isolated Mn adatom at the B-type step (triangular microfacet) on Cu(111)
functional: r2SCAN+rVV10
distance to the nearest Cu atom (at the step's foot): 2.52 Å
Bader charge (at the step's foot): 0.65 e
magnitude of its Hirshfeld spin moment (at the step's foot): 4.66 μB